We ran vdW-DF2 on RuGe2 (Cmce) and found that its calculated band gap is 0.0 eV. We ran DFT-r2SCAN on RuRhNiCu (Cmm2) and found that its energy of formation is 0.3 eV per atom. When CsCrTe2 (R3m) (under 1 GPa pressure) is calculated with SCAN, the calculated band gap is 0.7 eV. We ran DFT-PBEsol on Ba2BiBr (R-3m) (constrained to the Ba2BiI lattice) and found that its elastic constant C33 is 19.34 GPa, its elastic constant C44 is 8.47 GPa, its Poisson's ratio (Hill average) is 0.249, its longitudinal speed of sound in a polycrystal is 2.280 km/s, its transverse speed of sound in a polycrystal is 1.319 km/s and its elastic Debye temperature is 122.8 K.